cadmium(II) chloride (space group R-3m), 2D sheet, 2-layer / PBE+D3(BJ) (remark: doubtful) / hole effective mass (harmonic mean over directions) 1.165 m_0
Li4SiO4 (space group Cmcm) / LAK (remark: doubtful) / hole effective mass (harmonic mean over directions) 2.828 m_0
ordered In0.75Ga0.25Te (space group Pm), 2D sheet, 3-layer / PBEsol+D3(BJ) / hole effective mass (harmonic mean over directions) 1.179 m_0
B6PN5 (space group P31m) / PBEsol / hole effective mass (harmonic mean over directions) 0.663 m_0 / Hill shear modulus 301.0 GPa / E_VRH 687.1 GPa / Γ-point frequency of the computational cell's topmost phonon branch 1064 cm^-1 / formation energy referenced to the P63mc phases of BN and BP 313.3 meV atom⁻¹ / Poisson's ratio (Voigt–Reuss–Hill average) 0.141
ordered HfS0.5Se1.5 (space group Pm), 2D sheet, 3-layer / rev-vdW-DF2 / hole effective mass (harmonic mean over directions) 0.190 m_0
MoSeTe (space group P63mc) / WC / hole effective mass (harmonic mean over directions) 1.104 m_0
Hf3Ge3N4O6 (space group Amm2) / PBEsol (remark: doubtful) / hole effective mass (harmonic mean over directions) 0.829 m_0
BiSbS3 (space group P21/m), 2D sheet, 2-layer / LDA (VWN) (remark: doubtful) / hole effective mass (harmonic mean over directions) 1.515 m_0
ordered ScIn0.5Ga0.5O3 (space group R3) / PBEsol (remark: doubtful) / hole effective mass (harmonic mean over directions) 1.445 m_0
ordered AlAs0.75P0.25 (space group Cm) / r2SCAN / hole effective mass (harmonic mean over directions) 0.353 m_0
AlGaS3 (space group C2/m) / PBEsol (remark: doubtful) / hole effective mass (harmonic mean over directions) 0.454 m_0
indium monosulfide (space group P63/mmc), 2D sheet, 1L nanosheet / PBE+D3(BJ) / hole effective mass (harmonic mean over directions) 4.067 m_0